DFT results

Compound & experiment & Theory & Remark & Result \\
\hline
Bi2O2Se (112)/TiS3 (101) & - & r2SCAN+rVV10 with HSE06 band edges & - & valence band discontinuity ΔEv (positive if higher in Bi2O2Se) 0.226 eV; conduction band discontinuity ΔEc (positive if higher in Bi2O2Se) 0.0881 eV \\
KLaS2 (10-14)/hexagonal MoTe2 (0001) & - & r2SCAN+rVV10 with HSE06 band edges & - & valence band discontinuity ΔEv (positive if higher in KLaS2) -0.395 eV; conduction band discontinuity ΔEc (positive if higher in KLaS2) 1.84 eV \\
RbDyO2 (0001)/Si (110), fit 4 & - & r2SCAN+rVV10 with HSE06 band edges & 4f levels left out & valence band discontinuity ΔEv (positive if higher in RbDyO2) -0.375 eV; conduction band discontinuity ΔEc (positive if higher in RbDyO2) 3.55 eV \\
ZrMo2O8 (001)/Ge (110) & - & r2SCAN+rVV10 with HSE06 band edges & - & valence band discontinuity ΔEv (positive if higher in ZrMo2O8) -3.75 eV; conduction band discontinuity ΔEc (positive if higher in ZrMo2O8) -0.0893 eV \\
P43212 SiO2(101) on I-42d CuInS2(110) & - & r2SCAN+rVV10 with HSE06 band edges & - & valence band discontinuity ΔEv (positive if higher in SiO2) -3.03 eV; conduction band discontinuity ΔEc (positive if higher in SiO2) 3.37 eV \\
Dy2O3 (110)/InGaAs2 (112) [zincblende (110)] & - & r2SCAN+rVV10 with HSE06 band edges & 4f levels left out & valence band discontinuity ΔEv (positive if higher in Dy2O3) -2.57 eV; conduction band discontinuity ΔEc (positive if higher in Dy2O3) 2.37 eV \\
Bi2Sn2O7 (110)/SrTa2O6 (001) & - & r2SCAN+rVV10 with HSE06 band edges & - & valence band discontinuity ΔEv (positive if higher in Bi2Sn2O7) 0.140 eV; conduction band discontinuity ΔEc (positive if higher in Bi2Sn2O7) -1.15 eV \\
cubic ZnS (110)/Si (110), fit 2 & the interface of Si with ZnS: valence band offset = 0.7 eV (in size, (111) face) & r2SCAN+rVV10 with HSE06 band edges & - & valence band discontinuity ΔEv (positive if higher in ZnS) -1.75 eV; conduction band discontinuity ΔEc (positive if higher in ZnS) 0.540 eV \\
Pa-3 ZnSe2(110) on I-42d CuGaTe2(110) & - & r2SCAN+rVV10 with HSE06 band edges & - & valence band discontinuity ΔEv (positive if higher in ZnSe2) -0.486 eV; conduction band discontinuity ΔEc (positive if higher in ZnSe2) -0.0328 eV \\
SiO2 (100) [P4_12_12]/Ag2BaSnSe4 (001), fit 2 & - & r2SCAN+rVV10 with HSE06 band edges & - & valence band discontinuity ΔEv (positive if higher in SiO2) -4.48 eV; conduction band discontinuity ΔEc (positive if higher in SiO2) 2.21 eV \\
CaI2 (0001)/CsICl2 (12-32) & - & r2SCAN+rVV10 with HSE06 band edges & - & valence band discontinuity ΔEv (positive if higher in CaI2) -0.0544 eV; conduction band discontinuity ΔEc (positive if higher in CaI2) 1.02 eV \\
orthorhombic BaTiO3 (100)/AlInP2 (001) [zincblende (100)], fit 3 & - & r2SCAN+rVV10 with HSE06 band edges & - & valence band discontinuity ΔEv (positive if higher in BaTiO3) -1.99 eV; conduction band discontinuity ΔEc (positive if higher in BaTiO3) -0.657 eV \\
Y6WO12 (11-20)/Si (110) & - & r2SCAN+rVV10 with HSE06 band edges & - & valence band discontinuity ΔEv (positive if higher in Y6WO12) -1.91 eV; conduction band discontinuity ΔEc (positive if higher in Y6WO12) 1.39 eV \\
B6O (0001)/trigonal SiO2 (10-10), fit 2 & - & r2SCAN+rVV10 with HSE06 band edges & - & valence band discontinuity ΔEv (positive if higher in B6O) 2.48 eV; conduction band discontinuity ΔEc (positive if higher in B6O) -2.58 eV \\
F-43m SiGe(110) on Fm-3m ThO2(110) & - & r2SCAN+rVV10 with HSE06 band edges & - & valence band discontinuity ΔEv (positive if higher in SiGe) 4.19 eV; conduction band discontinuity ΔEc (positive if higher in SiGe) -0.833 eV \\
Fm-3m KBr(100) on I-42d CuInS2(110), fit 2 & - & r2SCAN+rVV10 with HSE06 band edges & - & valence band discontinuity ΔEv (positive if higher in KBr) -2.07 eV; conduction band discontinuity ΔEc (positive if higher in KBr) 2.26 eV \\